DFT results

[DFT (r2SCAN)] LaZnAl (Pnma), neutral Al vacancy, 24-atom cell, from the pure elements: defect formation enthalpy ΔHf = 1.83 eV
[SCAN] Ta2CN (P-3m1), neutral Ta vacancy (next to 3 C and 3 N), 32-atom cell, from the pure elements (remark: doubtful: it includes the strain energy of another functional's geometry): defect formation enthalpy ΔHf = 2.95 eV
[hybrid DFT (HSE06)] Rb2CdCl2Br2 (I4/mmm), neutral Br vacancy, 35-atom cell, from the pure elements (remark: doubtful: it includes the strain energy of another functional's geometry): defect formation enthalpy ΔHf = 3.20 eV
[PET-OMAD-S+D3(BJ) (machine-learned potential)] orthorhombic BaScAuS3 (Cmcm, No. 63), neutral S_{i} center, 36-atom supercell, referenced to the pure elements: defect formation enthalpy ΔHf = 1.04 eV
[DFT (r2SCAN)] tetragonal Ru3Pt2 (I4/mmm, No. 139), neutral Ru_{Pt} center, 25-atom simulation cell, Pt-rich chemical potentials: defect formation enthalpy ΔHf = -0.06 eV
[hybrid DFT (HSE06)] monoclinic Cd2ZnTe3 (Pm, No. 6), neutral V_{Zn} center (site 1 of 2), 24-atom supercell, referenced to the pure elements (remark: doubtful: it includes the strain energy of another functional's geometry): defect formation enthalpy ΔHf = 3.31 eV
[DFT (r2SCAN)] orthorhombic La3Ga3Ge (Imm2, No. 44), neutral V_{Ge} center, 35-atom supercell, referenced to the pure elements: defect formation enthalpy ΔHf = 2.52 eV
[DFT (PBEsol)] hexagonal Ni5Ge3 (P63/mcm, No. 193), neutral V_{Ni} center (8-fold site), 32-atom simulation cell, Ni-rich chemical potentials: defect formation enthalpy ΔHf = 0.44 eV
[OFR2] trigonal Ca2Pt6Si3 (P31m, No. 157), neutral V_{Pt} center (10-fold site), 33-atom supercell, referenced to the pure elements (remark: doubtful: it includes the strain energy of another functional's geometry): defect formation enthalpy ΔHf = 1.59 eV
[PET-OMat-S (machine-learned potential)] tetragonal Sr2Pd4Sn3As (P-4m2, No. 115), neutral V_{Sn} center (4-fold site), 30-atom supercell, referenced to the pure elements: defect formation enthalpy ΔHf = 0.87 eV
[hybrid DFT (HSE06)] tetragonal ordered Ag3In0.25Al0.75 (P4/mmm, No. 123), neutral Al_{i} center, 32-atom supercell, referenced to the pure elements (remark: doubtful: it includes the strain energy of another functional's geometry): defect formation enthalpy ΔHf = 2.75 eV
[PET-OMAD-S (machine-learned potential)] monoclinic SnGe5Te6 (Cm, No. 8), neutral Sn_{Te} center (site 5 of 6), 36-atom supercell, referenced to the pure elements: defect formation enthalpy ΔHf = 0.89 eV
[hybrid DFT (HSE06)] TiNiCu4Al2 (Pmmm), neutral Ni-on-Ti antisite, 32-atom cell, from the pure elements (remark: doubtful: it includes the strain energy of another functional's geometry): defect formation enthalpy ΔHf = -0.10 eV
[DFT (LDA)] hexagonal Ta2NbWS8 (P-6m2, No. 187), neutral V_{S} center (site 3 of 4), 36-atom supercell, referenced to the pure elements (remark: doubtful: it includes the strain energy of another functional's geometry): defect formation enthalpy ΔHf = 3.15 eV
[BEEF-vdW] hexagonal Mg3Zr (P63/mmc, No. 194), neutral V_{Mg} center, 24-atom simulation cell, Zr-rich chemical potentials (remark: doubtful: it includes the strain energy of another functional's geometry): defect formation enthalpy ΔHf = 2.00 eV
[DFT (PBEsol)] orthorhombic AuNbS3 (Cmcm, No. 63), neutral H_{i} center, 30-atom supercell, referenced to the pure elements: defect formation enthalpy ΔHf = 0.49 eV
[DFT (r2SCAN)] tetragonal MgMo4Ir5 (P4/mmm, No. 123), neutral V_{Mg} center, 40-atom supercell, referenced to the pure elements: defect formation enthalpy ΔHf = 2.72 eV
[DFT (PBEsol)] monoclinic Ge2TeS2 (Cc, No. 9), neutral V_{S} center (2-fold site), 30-atom supercell, referenced to the pure elements: defect formation enthalpy ΔHf = 1.08 eV
[DFT (PBEsol)] monoclinic InAlPSb (Cm, No. 8), neutral V_{Al} center (site 3 of 4), 32-atom supercell, referenced to the pure elements: defect formation enthalpy ΔHf = 2.32 eV
[DFT (r2SCAN)] rhombohedral Ni3Sn4 (R-3m, No. 166), neutral V_{Ni} center (next to 2 Ni and 6 Sn), 28-atom simulation cell, Sn-rich chemical potentials: defect formation enthalpy ΔHf = 0.66 eV
[hybrid DFT (HSE06)] hexagonal Mg15Si (P-6m2, No. 187), neutral V_{Mg} center (site 5 of 5), 48-atom simulation cell, Si-rich chemical potentials (remark: doubtful: it includes the strain energy of another functional's geometry): defect formation enthalpy ΔHf = 0.73 eV
[DFT (PBEsol)] cubic RuPdAs (F-43m, No. 216), neutral V_{Pd} center, 48-atom supercell, referenced to the pure elements: defect formation enthalpy ΔHf = 1.20 eV
[hybrid DFT (HSE06)] tetragonal Ru6IrAg (P4/mmm, No. 123), neutral V_{Ag} center, 32-atom supercell, referenced to the pure elements (remark: doubtful: it includes the strain energy of another functional's geometry): defect formation enthalpy ΔHf = 1.56 eV
[DFT (r2SCAN)] Ag2ZnAsS4 (I-4), neutral Zn vacancy, 32-atom cell, from the pure elements: defect formation enthalpy ΔHf = 1.12 eV